Calculated properties

Y6Ge3S14 in P3
functional: r²SCAN
mean atoms-in-molecules (AIM) charge on Y: 2.06 e
mean atoms-in-molecules (AIM) charge on Ge: 1.23 e
mean atoms-in-molecules (AIM) charge on S: -1.14 e

MgSn(SO$_{4}$)$_{3}$ in R3c
functional: r²SCAN
mean atoms-in-molecules (AIM) charge on Mg: 1.81 e
mean atoms-in-molecules (AIM) charge on Sn: 2.80 e
mean atoms-in-molecules (AIM) charge on S: 4.15 e
mean atoms-in-molecules (AIM) charge on O: -1.42 e

TlPuWO$_{6}$ in Imma
functional: r2SCAN+U
mean atoms-in-molecules (AIM) charge on Tl: 0.87 e
mean atoms-in-molecules (AIM) charge on Pu: 2.70 e
mean atoms-in-molecules (AIM) charge on W: 3.26 e
mean atoms-in-molecules (AIM) charge on O: -1.14 e

RbNaSnF$_{6}$ in Pbcn
functional: r²SCAN
mean atoms-in-molecules (AIM) charge on Rb: 0.93 e
mean atoms-in-molecules (AIM) charge on Na: 0.91 e
mean atoms-in-molecules (AIM) charge on Sn: 2.83 e
mean atoms-in-molecules (AIM) charge on F: -0.78 e

SrIn$_{4}$ in C2/m
functional: r²SCAN
mean atoms-in-molecules (AIM) charge on Sr: 1.37 e
mean atoms-in-molecules (AIM) charge on In: -0.34 e

SrRhGeN in P4/nmm
functional: r²SCAN
mean atoms-in-molecules (AIM) charge on Sr: 1.51 e
mean atoms-in-molecules (AIM) charge on Rh: -0.56 e
mean atoms-in-molecules (AIM) charge on Ge: 0.76 e
mean atoms-in-molecules (AIM) charge on N: -1.71 e

Sr$_{5}$Si$_{3}$ in I4/mcm
functional: r²SCAN
mean atoms-in-molecules (AIM) charge on Sr: 1.27 e
mean atoms-in-molecules (AIM) charge on Si: -2.11 e

Ba2GaTiSe5 in Cmc21
functional: r2SCAN+rVV10
mean atoms-in-molecules (AIM) charge on Ba: 1.44 e
mean atoms-in-molecules (AIM) charge on Ga: 1.05 e
mean atoms-in-molecules (AIM) charge on Ti: 1.60 e
mean atoms-in-molecules (AIM) charge on Se: -1.11 e

LaPd$_{6}$Au$_{6}$ in Immm
functional: r²SCAN
mean atoms-in-molecules (AIM) charge on La: 1.83 e
mean atoms-in-molecules (AIM) charge on Pd: -0.07 e
mean atoms-in-molecules (AIM) charge on Au: -0.23 e

SrZrPd2Sb2 in P-3m1
functional: r²SCAN
mean atoms-in-molecules (AIM) charge on Sr: 1.41 e
mean atoms-in-molecules (AIM) charge on Zr: 1.68 e
mean atoms-in-molecules (AIM) charge on Pd: -0.83 e
mean atoms-in-molecules (AIM) charge on Sb: -0.72 e

Ca$_{2}$RhIr$_{3}$As$_{4}$ in P-4m2
functional: r²SCAN
mean atoms-in-molecules (AIM) charge on Ca: 1.43 e
mean atoms-in-molecules (AIM) charge on Rh: -0.29 e
mean atoms-in-molecules (AIM) charge on Ir: -0.77 e
mean atoms-in-molecules (AIM) charge on As: -0.06 e

ScHfBi in I4/mmm
functional: r²SCAN
mean atoms-in-molecules (AIM) charge on Sc: 1.39 e
mean atoms-in-molecules (AIM) charge on Hf: 0.41 e
mean atoms-in-molecules (AIM) charge on Bi: -1.80 e

Rb$_{3}$NaMnCl$_{6}$ in R-3m
functional: r2SCAN+U+rVV10
mean atoms-in-molecules (AIM) charge on Rb: 0.87 e
mean atoms-in-molecules (AIM) charge on Na: 0.88 e
mean atoms-in-molecules (AIM) charge on Mn: 1.43 e
mean atoms-in-molecules (AIM) charge on Cl: -0.82 e

CaCe(CO$_{3}$)$_{2}$F in C2/c
functional: r2SCAN+U
mean atoms-in-molecules (AIM) charge on Ca: 1.67 e
mean atoms-in-molecules (AIM) charge on Ce: 2.34 e
mean atoms-in-molecules (AIM) charge on C: 2.38 e
mean atoms-in-molecules (AIM) charge on O: -1.33 e
mean atoms-in-molecules (AIM) charge on F: -0.79 e

Hf$_{7}$Sb$_{2}$As$_{2}$ in Imm2
functional: r²SCAN
mean atoms-in-molecules (AIM) charge on Hf: 1.00 e
mean atoms-in-molecules (AIM) charge on Sb: -1.62 e
mean atoms-in-molecules (AIM) charge on As: -1.89 e

Mg$_{3}$Se$_{2}$S in Immm
functional: r²SCAN
mean atoms-in-molecules (AIM) charge on Mg: 1.70 e
mean atoms-in-molecules (AIM) charge on Se: -1.68 e
mean atoms-in-molecules (AIM) charge on S: -1.73 e

Zr$_{2}$NbSe$_{4}$ in C2/m
functional: r²SCAN
mean atoms-in-molecules (AIM) charge on Zr: 1.73 e
mean atoms-in-molecules (AIM) charge on Nb: 1.27 e
mean atoms-in-molecules (AIM) charge on Se: -1.18 e

Ti$_{4}$MoC$_{5}$ in R-3m
functional: r²SCAN
mean atoms-in-molecules (AIM) charge on Ti: 1.80 e
mean atoms-in-molecules (AIM) charge on Mo: 1.54 e
mean atoms-in-molecules (AIM) charge on C: -1.74 e

Li$_{3}$Cu$_{3}$MnO$_{8}$ in R-3m
functional: r2SCAN+U
mean atoms-in-molecules (AIM) charge on Li: 0.91 e
mean atoms-in-molecules (AIM) charge on Cu: 1.41 e
mean atoms-in-molecules (AIM) charge on Mn: 1.98 e
mean atoms-in-molecules (AIM) charge on O: -1.11 e

Sr3RuN3 in Cmcm
functional: r²SCAN
mean atoms-in-molecules (AIM) charge on Sr: 1.41 e
mean atoms-in-molecules (AIM) charge on Ru: 0.45 e
mean atoms-in-molecules (AIM) charge on N: -1.56 e

NaAg$_{2}$AsO$_{4}$ in I-42m
functional: r²SCAN
mean atoms-in-molecules (AIM) charge on Na: 0.89 e
mean atoms-in-molecules (AIM) charge on Ag: 0.63 e
mean atoms-in-molecules (AIM) charge on As: 2.78 e
mean atoms-in-molecules (AIM) charge on O: -1.23 e

CsTlSiSe$_{3}$ in P-1
functional: r2SCAN+rVV10
mean atoms-in-molecules (AIM) charge on Cs: 0.81 e
mean atoms-in-molecules (AIM) charge on Tl: 0.54 e
mean atoms-in-molecules (AIM) charge on Si: 2.21 e
mean atoms-in-molecules (AIM) charge on Se: -1.19 e

CsLa$_{2}$CuTeSe$_{3}$ in Cmcm
functional: r2SCAN+rVV10
mean atoms-in-molecules (AIM) charge on Cs: 0.79 e
mean atoms-in-molecules (AIM) charge on La: 1.79 e
mean atoms-in-molecules (AIM) charge on Cu: 0.35 e
mean atoms-in-molecules (AIM) charge on Te: -1.25 e
mean atoms-in-molecules (AIM) charge on Se: -1.16 e

Sr2Au9Bi in R-3m
functional: r²SCAN
mean atoms-in-molecules (AIM) charge on Sr: 1.43 e
mean atoms-in-molecules (AIM) charge on Au: -0.35 e
mean atoms-in-molecules (AIM) charge on Bi: 0.31 e